When a surface Si atom (bonded to 4 N, and to N of the adsorbate; 1.7 Å below the adsorbate-free surface's top heavy atom) beside intact adsorbed N2H4 on amorphous Si$_{3}$N$_{4}$ surface with 4.3 NH$_{2}$ and 4.3 NH groups per nm² (surface concentration Γ = 0.86 nm⁻²) is calculated with r2SCAN+rVV10 (remark: one small patch, and a learned potential made the glass; the surface is metastable, as it has a lower form), the shortest bond length Si-N is 1.75 Å, the longest bond length Si-N is 1.84 Å and the bond length Si-N (to the adsorbate) is 2.05 Å.